First-principles data

- SnIn2GeN4 (I-42m): AM05 heat of formation 0.10 eV per atom
- Al₄Se₃Po₂ (C2/m, no. 12): HSE06 computed bandgap energy 0.00 eV